r2SCAN ΔSCF run on amorphous phase of In-Ga-Zn-O with 1:4:1 cation stoichiometry, metal atom (of those within 4 Å) whose 1s level changes most at interstitial H (charge +1) (remark: not checked against measurements; a learned potential made the glass; without the cell's charged background, about 0.2 eV higher per unit of positive charge; some sites include a lasting rearrangement of the glass) finished: core-level Ga 2p binding-energy shift (relative to its element's mean in the defect-free film, mean over 24 sites where that is Ga) = 0.27 eV, core-level Ga 2p binding-energy shift (relative to its element's mean in the defect-free film, lowest of 24 sites where that is Ga) = -0.27 eV, core-level Ga 2p binding-energy shift (relative to its element's mean in the defect-free film, highest of 24 sites where that is Ga) = 0.63 eV, core-level Ga 2p binding-energy shift (relative to its element's mean in the defect-free film, mean over the 15 sites where it's bonded to 4 O) = 0.32 eV, core-level Ga 2p binding-energy shift (relative to its element's mean in the defect-free film, mean over the 9 sites where it's bonded to 5 O) = 0.18 eV, core-level Zn 2p binding-energy shift (relative to its element's mean in the defect-free film, mean over 5 sites where that is Zn) = 0.38 eV
HSE06 ΔSCF on r2SCAN geometries run on amorphous phase of In-Ga-Zn-O with 1:3:6 cation stoichiometry, nearest metal to an H on metal at an O vacancy holding two H (charge 0) (remark: not checked against measurements; a learned potential made the glass; some sites include a lasting rearrangement of the glass) finished: core-level Ga 2p binding-energy shift (relative to its element's mean in the defect-free film, mean over 7 sites where that is Ga) = 0.16 eV, core-level Ga 2p binding-energy shift (relative to its element's mean in the defect-free film, lowest of 7 sites where that is Ga) = -0.29 eV, core-level Ga 2p binding-energy shift (relative to its element's mean in the defect-free film, highest of 7 sites where that is Ga) = 0.52 eV, scatter (1σ) of the core-level Ga 2p binding-energy shift (over 7 sites where that is Ga) = 0.28 eV
r2SCAN ΔSCF run on amorphous form of Ga2O3, Ga atom (with a share of the trapped electrons; neighbours O at 1.89, 1.90 and 1.90 Å; nearest metal Ga at 2.45 Å; 1.54 Å from the defect) at an O vacancy holding one H (charge -1; as H on metal; the missing O was bonded to 3 Ga; nearest metals Ga at 1.5 Å, Ga at 1.7 Å, Ga at 2.0 Å, Ga at 3.1 Å and Ga at 3.3 Å) (remark: not checked against measurements; a learned potential made the glass; metals trap two of the electrons; without the cell's charged background, about 0.2 eV higher per unit of positive charge) finished: core-level Ga 2p binding-energy shift (relative to its element's mean in the defect-free film) = -0.76 eV
r2SCAN ΔSCF run on amorphous InGaO_x (In/Ga = 1/5), Ga atom (with a share of the trapped electrons; neighbours O at 1.89, 1.89 and 1.93 Å; H at 2.02 Å; nearest metal In at 2.70 Å; 1.59 Å from the defect) at an O vacancy holding one H (charge -1; as H on metal; the missing O was bonded to 1 In and 2 Ga; nearest metals Ga at 1.6 Å, Ga at 2.0 Å, In at 2.2 Å, Ga at 3.3 Å and Ga at 3.3 Å) (remark: not checked against measurements; a learned potential made the glass; metals trap two of the electrons, and in HSE06 such forms are almost never as stable as charge +1; without the cell's charged background, about 0.2 eV higher per unit of positive charge) finished: core-level Ga 2p binding-energy shift (relative to its element's mean in the defect-free film) = -0.27 eV
HSE06 ΔSCF on r2SCAN geometries run on amorphous GaZnO_x (Ga/Zn = 5/1), Ga atom (neighbours O at 1.84, 1.89 and 1.90 Å; H at 1.53 Å; nearest metal Zn at 2.83 Å; 1.53 Å from the defect) at an O vacancy holding one H (charge +1; as H on metal; the missing O was bonded to 3 Ga; nearest metals Ga at 1.7 Å, Ga at 2.7 Å, Ga at 2.8 Å, Ga at 3.1 Å and Ga at 3.4 Å) (remark: not checked against measurements; a learned potential made the glass; without the cell's charged background, about 0.2 eV higher per unit of positive charge) finished: core-level Ga 2p binding-energy shift (relative to its element's mean in the defect-free film) = -0.13 eV
r2SCAN ΔSCF run on amorphous GaZnO_x (Ga/Zn = 1/2), Ga atom (neighbours O at 1.90, 1.91, 1.97 and 2.08 Å; H at 1.59 Å; nearest metal Ga at 2.90 Å; 1.59 Å from the defect) at an O vacancy holding two H (charge +2; as one H on metal and a hydroxyl; the missing O was bonded to 2 Ga and 1 Zn; nearest metals Ga at 1.9 Å, Ga at 1.9 Å, Ga at 2.9 Å, Zn at 3.0 Å and Zn at 3.3 Å) (remark: not checked against measurements; a learned potential made the glass; without the cell's charged background, about 0.2 eV higher per unit of positive charge) finished: core-level Ga 2p binding-energy shift (relative to its element's mean in the defect-free film) = 0.08 eV
r2SCAN ΔSCF run on amorphous In-Ga oxide (In:Ga = 1:1), Ga atom (neighbours O at 1.83, 1.84, 1.85 and 1.88 Å; nearest metal Ga at 2.81 Å), defect-free, quenched sample 8 (remark: not checked against measurements; a learned potential made the glass) finished: core-level Ga 2p binding-energy shift (relative to its element's mean in the defect-free film) = 0.00 eV
LAK ΔSCF on r2SCAN geometries run on a-InGaZnO4 (low density, 5.24 g/cc), metal with a share of the trapped electrons at an O vacancy (charge 0) (remark: not checked against measurements; a learned potential made the glass; some sites aren't minima in HSE06; some sites include a lasting rearrangement of the glass) finished: core-level Ga 2p binding-energy shift (relative to its element's mean in the defect-free film, mean over 26 sites where that is Ga) = -0.35 eV, core-level Ga 2p binding-energy shift (relative to its element's mean in the defect-free film, lowest of 26 sites where that is Ga) = -0.69 eV, core-level Ga 2p binding-energy shift (relative to its element's mean in the defect-free film, highest of 26 sites where that is Ga) = 0.14 eV, scatter (1σ) of the core-level Ga 2p binding-energy shift (over 26 sites where that is Ga) = 0.24 eV
HSE06 ΔSCF on r2SCAN geometries run on wurtzite GaN, Tc replacing Ga, charge 0, atom: Ga with 4 N at 1.95 to 1.98 Å, 5.0 Å from the defect (remark: such values missed their lab check, which had only other elements) finished: core-level Ga 2p binding-energy shift (relative to the perfect crystal) = 0.09 eV
HSE06 ΔSCF run on non-crystalline Al2O3 layer over a non-crystalline InGaZnO4 underlayer, Ga atom (bonded to 4 O at 1.89 to 2.01 Å and 1 S at 2.24 Å; bonded to the added S; 0.7 Å into the amorphous InGaZnO4 from the interface) at an O vacancy with added S (charge 0; 2.6 Å into the amorphous InGaZnO4 from the interface) in a stack (remark: atoms' shifts narrowly missed their lab check; one small model of the interface) finished: core-level Ga 2p binding-energy shift (relative to the mean line inside the amorphous InGaZnO4 without the defect) = -0.14 eV
HSE06 ΔSCF run on epitaxial Al0.25Ga0.75N on GaN(0001) with no misfit strain relaxation, Ga atom (bonded to 3 N at 1.94 Å; 2.0 Å from the defect's centre; 6.1 Å into the Al0.25Ga0.75N from the interface at the N face (000-1) of GaN) at an N vacancy (charge +1; 6.1 Å into the Al0.25Ga0.75N from the interface at the Ga face (0001) of GaN) in a stack (remark: atoms' shifts narrowly missed their lab check; one small model of the interface; the alloy is an ordered stand-in; includes this model's interface dipole) finished: core-level Ga 2p binding-energy shift (relative to the mean line inside the GaN without the defect) = 0.66 eV
HSE06 ΔSCF on r2SCAN geometries run on amorphous In-Ga-Zn oxide (In:Ga:Zn = 1:3:2), Ga atom (neighbours O at 1.85, 1.87, 1.92 and 1.97 Å; H at 1.75 Å; nearest metal Zn at 2.86 Å; 1.75 Å from the defect) at interstitial H (charge -1; as H on metal; nearest metals Ga at 1.8 Å, Zn at 1.8 Å, Zn at 2.8 Å, In at 2.9 Å and Ga at 3.1 Å) (remark: not checked against measurements; a learned potential made the glass; usually not the lowest form at this charge; without the cell's charged background, about 0.2 eV higher per unit of positive charge) finished: core-level Ga 2p binding-energy shift (relative to its element's mean in the defect-free film) = -0.48 eV
LAK ΔSCF on r2SCAN geometries run on amorphous phase of In-Ga-Zn-O with 2:1:3 cation stoichiometry, Ga atom (with a share of the trapped electrons; neighbours O at 1.84, 1.87 and 1.90 Å; nearest metal Zn at 2.45 Å; 2.87 Å from the defect) at an O vacancy holding one H (charge -1; as H on metal; the missing O was bonded to 2 In and 2 Zn; nearest metals In at 2.2 Å, In at 2.3 Å, Zn at 2.4 Å, Ga at 2.9 Å and Zn at 3.0 Å) (remark: not checked against measurements; a learned potential made the glass; it may ionize in a larger cell; metals trap two of the electrons, and in HSE06 such forms are almost never as stable as charge +1; without the cell's charged background, about 0.2 eV higher per unit of positive charge) finished: core-level Ga 2p binding-energy shift (relative to its element's mean in the defect-free film) = -0.99 eV
r2SCAN ΔSCF run on baddeleyite (ZrO2), Ga–F complex (GaZr–FO), charge -2, on the O site with 3 Zr at 2.05 to 2.16 Å, atom: Ga with 5 O at 2.05 to 2.62 Å and 1 F at 2.34 Å, part of the defect (remark: such values missed their lab check, which had only other elements) finished: core-level Ga 2p binding-energy shift (relative to Ga on Zr's site at charge -1) = -2.16 eV, initial-state part of the Ga 2p shift (relative to Ga on Zr's site at charge -1) = -1.73 eV, final-state (screening) part of the Ga 2p shift (relative to Ga on Zr's site at charge -1) = -0.43 eV
r2SCAN ΔSCF run on amorphous phase of In-Ga-Zn-O with 2:3:1 cation stoichiometry, metal atom (of those within 4 Å) whose 1s level changes most at interstitial H (charge +1) (remark: not checked against measurements; a learned potential made the glass; without the cell's charged background, about 0.2 eV higher per unit of positive charge; some sites include a lasting rearrangement of the glass) finished: core-level Ga 2p binding-energy shift (relative to its element's mean in the defect-free film, mean over 20 sites where that is Ga) = 0.24 eV, core-level Ga 2p binding-energy shift (relative to its element's mean in the defect-free film, lowest of 20 sites where that is Ga) = -0.20 eV, core-level Ga 2p binding-energy shift (relative to its element's mean in the defect-free film, highest of 20 sites where that is Ga) = 0.66 eV, core-level Ga 2p binding-energy shift (relative to its element's mean in the defect-free film, mean over the 16 sites where it's bonded to 4 O) = 0.28 eV, core-level Ga 2p binding-energy shift (relative to its element's mean in the defect-free film, mean over the 3 sites where it's bonded to 5 O) = -0.04 eV
r2SCAN ΔSCF run on GaAs, Te–N complex (TeAs–NAs), charge +1, atom: Ga with 1 N at 2.03 Å, 2 As at 2.48 Å and 1 Te at 2.74 Å, 2.0 Å from the defect (remark: such values missed their lab check, which had only other elements; one k-point can split like atoms by about 0.3 eV) finished: core-level Ga 2p binding-energy shift (relative to the perfect crystal) = 0.75 eV, initial-state part of the Ga 2p shift (relative to the perfect crystal) = 0.63 eV, final-state (screening) part of the Ga 2p shift (relative to the perfect crystal) = 0.12 eV
LAK ΔSCF on r2SCAN geometries run on amorphous InGaO_x (In/Ga = 2/1), Ga atom (neighbours O at 1.95, 1.95, 1.97, 1.97 and 2.08 Å; H at 1.74 Å; nearest metal In at 2.78 Å; 1.74 Å from the defect) at an O vacancy holding one H (charge -1; as H on metal; the missing O was bonded to 2 In and 1 Ga; nearest metals Ga at 1.8 Å, In at 2.0 Å, In at 2.4 Å, In at 3.4 Å and In at 3.5 Å) (remark: not checked against measurements; a learned potential made the glass; it may ionize in a larger cell; metals trap two of the electrons, and in HSE06 such forms are almost never as stable as charge +1; includes a lasting rearrangement of the glass; without the cell's charged background, about 0.2 eV higher per unit of positive charge) finished: core-level Ga 2p binding-energy shift (relative to its element's mean in the defect-free film) = -0.31 eV
HSE06 ΔSCF run on non-crystalline HfO2 layer over a non-crystalline InGaZnO4 underlayer, Ga atom (bonded to 4 O at 1.82 to 1.92 Å; 3.4 Å from the defect's centre; 4.1 Å into the amorphous InGaZnO4 from the interface) at an O vacancy (charge +2; 2.4 Å into the amorphous InGaZnO4 from the interface) in a stack (remark: atoms' shifts narrowly missed their lab check; one small model of the interface; includes a wider rearrangement of the stack; atoms move off their sites) finished: core-level Ga 2p binding-energy shift (relative to the mean line inside the amorphous InGaZnO4 without the defect) = 0.54 eV
r2SCAN ΔSCF run on InP, Ga replacing P (GaP), charge +4, atom: Ga with 3 P at 2.70 Å and 6 In at 3.07 to 3.41 Å, part of the defect (remark: such values missed their lab check, which had only other elements; one k-point can split like atoms by about 0.3 eV; less sure, as charge may have moved towards the hole) finished: core-level Ga 2p binding-energy shift (relative to Ga on P's site at charge -2) = 3.76 eV, final-state (screening) part of the Ga 2p shift (relative to Ga on P's site at charge -2) = 0.42 eV
LAK ΔSCF on r2SCAN geometries run on amorphous GaZnO_x (Ga/Zn = 2/1), Ga atom (with a share of the trapped electrons; neighbours O at 1.91, 1.92 and 1.94 Å; nearest metal Ga at 2.67 Å; 1.65 Å from the defect) at an O vacancy (charge 0; the missing O was bonded to 2 Ga and 1 Zn; nearest metals Ga at 1.4 Å, Ga at 1.7 Å, Zn at 2.1 Å, Ga at 3.5 Å and Ga at 3.8 Å) (remark: not checked against measurements; a learned potential made the glass) finished: core-level Ga 2p binding-energy shift (relative to its element's mean in the defect-free film) = -0.21 eV
LAK ΔSCF on r2SCAN geometries run on amorphous InGaO_x (In/Ga = 1/2), Ga atom (neighbours O at 1.89, 1.96, 2.00 and 2.01 Å; H at 1.63 Å; nearest metal Ga at 2.96 Å; 1.63 Å from the defect) at interstitial H (charge -1; as H on metal; nearest metals Ga at 1.6 Å, Ga at 1.8 Å, Ga at 2.9 Å, Ga at 3.1 Å and In at 3.2 Å) (remark: not checked against measurements; a learned potential made the glass; usually not the lowest form at this charge; includes a lasting rearrangement of the glass; without the cell's charged background, about 0.2 eV higher per unit of positive charge) finished: core-level Ga 2p binding-energy shift (relative to its element's mean in the defect-free film) = -0.14 eV
r2SCAN ΔSCF on HSE06 geometries run on a-SiO2/β-Ga2O3(-201), Ga atom (bonded to 1 H at 1.60 Å and 3 O at 1.81 to 1.88 Å; bonded to the added H; 0.6 Å into the β-Ga2O3 from the interface) at interstitial H (charge -1; 1.1 Å into the β-Ga2O3 from the interface) in a stack (remark: atoms' shifts narrowly missed their lab check; one small model of the interface; includes a wider rearrangement of the stack; a lower structure may be missing) finished: core-level Ga 2p binding-energy shift (relative to the same atom without the defect) = -0.94 eV
r2SCAN ΔSCF on HSE06 geometries run on SiO2 on GaN(1-100), Ga atom (bonded to 1 O at 1.87 Å and 3 N at 1.92 to 2.07 Å; 2.7 Å from the defect's centre; 1.6 Å into the GaN from the interface) at an N vacancy with added 2 H (charge +1; 0.3 Å into the amorphous SiO2 from the interface) in a stack (remark: atoms' shifts narrowly missed their lab check; one small model of the interface; atoms move off their sites; a lower structure may be missing) finished: core-level Ga 2p binding-energy shift (relative to the mean line inside the GaN without the defect) = 0.95 eV
PBEsol ΔSCF on HSE06 geometries run on Al2SiO5-covered GaN(0001), Ga atom (bonded to 3 N at 1.90 to 1.94 Å and 1 S at 2.25 Å; bonded to the added S; 1.6 Å into the GaN from the interface at the N face (000-1) of GaN) at an N dangling bond (backed by three Ga) with S in place of the N (charge 0; 0.6 Å into the GaN from the interface at the N face (000-1) of GaN) in a stack (remark: atoms' shifts narrowly missed their lab check; one small model of the interface) finished: core-level Ga 2p binding-energy shift (relative to the mean line inside the GaN without the defect) = -0.08 eV, initial-state part of the Ga 2p shift (relative to the mean line inside the GaN without the defect) = 0.00 eV, final-state (screening) part of the Ga 2p shift (relative to the mean line inside the GaN without the defect) = -0.08 eV
r2SCAN ΔSCF on HSE06 geometries run on Si3N4 on the polar faces of Al0.25Ga0.75N, Ga atom (bonded to 4 N at 1.94 to 1.96 Å; 4.3 Å from the defect's centre; 5.9 Å into the Al0.25Ga0.75N from the interface at the metal face (0001) of Al0.25Ga0.75N) at interstitial H (charge +1; 3.9 Å into the Al0.25Ga0.75N from the interface at the metal face (0001) of Al0.25Ga0.75N) in a stack (remark: atoms' shifts narrowly missed their lab check; one small model of the interface) finished: core-level Ga 2p binding-energy shift (relative to the mean line inside the Al0.25Ga0.75N without the defect) = 0.26 eV
HSE06 ΔSCF on r2SCAN geometries run on amorphous GaZnO_x (Ga/Zn = 1/1), Ga atom (neighbours O at 1.82, 1.85 and 1.94 Å; H at 1.63 Å; nearest metal Ga at 2.92 Å; 1.63 Å from the defect) at an O vacancy holding two H (charge 0; as two H on metals; the missing O was bonded to 2 Ga and 1 Zn; nearest metals Ga at 1.8 Å, Zn at 2.0 Å, Zn at 3.0 Å, Zn at 3.1 Å and Ga at 3.2 Å) (remark: not checked against measurements; a learned potential made the glass; includes a lasting rearrangement of the glass) finished: core-level Ga 2p binding-energy shift (relative to its element's mean in the defect-free film) = 0.08 eV
r2SCAN ΔSCF on HSE06 geometries run on non-crystalline SiO2 layer over a non-crystalline InGaZnO4 underlayer, Ga atom (bonded to 4 O at 1.80 to 2.03 Å; 2.8 Å from the defect's centre; 3.5 Å into the amorphous InGaZnO4 from the interface) at an O vacancy with 2 N in place of 2 O beside it (charge +5; spin moment 1 μB; 1.4 Å into the amorphous InGaZnO4 from the interface) in a stack (remark: atoms' shifts narrowly missed their lab check; one small model of the interface; the mean of any spin-split line; includes a wider rearrangement of the stack; an unsure alignment; atoms move off their sites; the defect has rebonded away from its first site) finished: core-level Ga 2p binding-energy shift (relative to the mean line inside the amorphous InGaZnO4 without the defect) = 1.16 eV
LAK ΔSCF on r2SCAN geometries run on amorphous phase of In-Ga-Zn-O with 10:1:1 cation stoichiometry, Ga atom (neighbours O at 1.81, 1.85, 1.86 and 1.87 Å; nearest metal In at 3.11 Å), defect-free quenched configuration #5 (remark: not checked against measurements; a learned potential made the glass) finished: core-level Ga 2p binding-energy shift (relative to its element's mean in the defect-free film) = 0.08 eV
HSE06 ΔSCF on r2SCAN geometries run on MgO, Li–Ga complex (LiMg–GaMg), charge 0, atom: Ga with 6 O at 1.99 to 2.08 Å, part of the defect (remark: such values missed their lab check, which had only other elements) finished: core-level Ga 2p binding-energy shift (relative to Ga on Mg's site at charge +1) = -0.44 eV
PBEsol ΔSCF on HSE06 geometries run on Al2O3-covered Al0.25Ga0.75N(0001), Ga atom (bonded to 4 N at 1.92 to 1.97 Å; 3.7 Å from the defect's centre; 4.1 Å into the Al0.25Ga0.75N from the interface at the N face (000-1) of Al0.25Ga0.75N) at interstitial H (charge -1; 4.8 Å into the Al0.25Ga0.75N from the interface at the N face (000-1) of Al0.25Ga0.75N) in a stack (remark: atoms' shifts narrowly missed their lab check; one small model of the interface; the glass has partly ordered) finished: core-level Ga 2p binding-energy shift (relative to the mean line inside the Al0.25Ga0.75N without the defect) = -0.38 eV, initial-state part of the Ga 2p shift (relative to the mean line inside the Al0.25Ga0.75N without the defect) = -0.38 eV, final-state (screening) part of the Ga 2p shift (relative to the mean line inside the Al0.25Ga0.75N without the defect) = 0.00 eV
PBEsol ΔSCF on r2SCAN geometries run on argutite (GeO2), Ga–As complex (GaGe–AsGe), charge 0, atom: Ga with 6 O at 1.92 to 1.97 Å, part of the defect (remark: such values missed their lab check, which had only other elements) finished: core-level Ga 2p binding-energy shift (relative to Ga on Ge's site at charge -1) = 0.45 eV
r2SCAN ΔSCF run on amorphous phase of In-Ga-Zn-O with 1:1:2 cation stoichiometry, Ga atom (with a share of the trapped electrons; neighbours O at 1.90, 1.92 and 1.93 Å; nearest metal Ga at 2.54 Å; 1.48 Å from the defect) at an O vacancy (charge 0; the missing O was bonded to 2 Ga and 1 Zn; nearest metals Ga at 1.5 Å, Ga at 1.7 Å, Zn at 2.0 Å, Zn at 3.5 Å and Ga at 3.6 Å) (remark: not checked against measurements; a learned potential made the glass) finished: core-level Ga 2p binding-energy shift (relative to its element's mean in the defect-free film) = -0.21 eV